Within r2SCAN on HSE06 geometries, N on O's site next to a vacancy of Al in α-Al2O3 in R-3c (charge -1, spin 1/2, about C1 symmetry, nucleus: O with 4 Al at 1.84 to 1.94 Å, 2.42 Å from the atom with the most spin) is found to have a quadrupole coupling eQVzz/h of ¹⁷O of 1.92 MHz and a net spin on the atom (in its Voronoi cell) of 0.028 electrons. A tin-for-hafnium substitution next to an oxygen vacancy in baddeleyite-type hafnium(IV) oxide (charge +1, spin 1/2, on the O site with 3 Hf at a mean 2.08 Å, about C1 symmetry, nucleus: O with 2 Hf at 2.01 to 2.07 Å and 1 Sn at 2.17 Å, 2.17 Å from the atom with the most spin) was studied in r2SCAN on HSE06 geometries (remark: this charge is never the stable one), where its quadrupole coupling eQVzz/h of ¹⁷O equals -2.51 MHz and its net spin on the atom (in its Voronoi cell) equals 0.116 electrons. A boron-for-silicon substitution in alpha-quartz silicon(IV) oxide (charge 0, spin 1/2, about C1 symmetry, nucleus: O with 2 Si at 1.60 to 1.62 Å, 2.59 Å from the atom with the most spin) was studied in r2SCAN on HSE06 geometries, where its quadrupole coupling eQVzz/h of ¹⁷O equals -4.99 MHz and its net spin on the atom (in its Voronoi cell) equals 0.058 electrons.